First-principles data

RuRh<sub>6</sub>Pd (space group P4/mmm), neutral Rh-site vacancy (next to 2 Pd, 8 Rh and 2 Ru), 32-atom cell
functional: LDA (VWN)
average DOS within approximately ±0.4 eV of the Fermi level: 1.286 states/eV per atom

Al<sub>6</sub>P<sub>5</sub>Sb(100) (space group C2), 5.9 Å film
functional: HISS
CBM depth below vacuum: 4.93 eV

LaIrGe (space group P6<sub>3</sub>/mmc)
functional: PET-OMAD-S (machine-learned potential)
remark: without LO-TO splitting
highest-frequency Γ mode without LO–TO splitting: 219 cm^-1

BaNiSnGe<sub>2</sub>(100) (space group I4mm), 4.6 Å film
functional: DFT (PBEsol)
calculated energy gap: 0.00 eV

AgHg<sub>2</sub>BS<sub>4</sub> (space group Pmn2<sub>1</sub>), Au at the Hg position, 1 in 8
functional: r2SCAN meta-GGA
lattice parameter a: 7.778 Å
lattice constant b: 6.614 Å
unit-cell parameter c: 6.414 Å
doped-site bond distance d<sub>avg</sub>, averaged over the 4 nearest neighbours: 2.584 Å
atomic volume change ΔΩ/Ω<sub>0</sub>: -0.963 %

Zr<sub>7</sub>As<sub>4</sub> (space group P-1), Bi at the As position (site 4 of 4), 1 in 16
functional: r2SCAN meta-GGA
ΔE<sub>sub</sub>: 2.27 eV

Zr<sub>5</sub>Co<sub>2</sub>Ga (space group I4/mcm), Pb at the Ga position, 1 in 4
functional: HSE06 hybrid DFT
average DOS within approximately ±0.4 eV of the Fermi level: 0.741 states/eV per atom

Ga3Al2Sb5 (space group C2), (100) surface, 14.5 Å film
functional: DFT (PBEsol)
⟨d<sub>NN</sub>⟩: 2.668 Å
film thickness (nucleus to nucleus): 13.37 Å
shortest interatomic distance: 2.618 Å

FePbO<sub>3</sub> (space group R-3), isolated sheet, 2 layers
functional: rev-vdW-DF2
calculated energy gap: 0.00 eV

W<sub>3</sub>VS<sub>7</sub>Se (space group Pm), neutral S-site vacancy (site 4 of 7), 24-atom cell, from the pure elements
functional: rVV10
ΔE<sub>f</sub>: 3.21 eV

NbSn<sub>2</sub>S<sub>6</sub> (space group R-3), isolated sheet, 1 layer
functional: rMGGAC
average DOS within approximately ±0.2 eV of the Fermi level: 0.270 states/eV per atom

YIrSi<sub>3</sub>(100) (space group I4mm), 4.2 Å film
functional: DFT-LDA
vacuum work function: 4.64 eV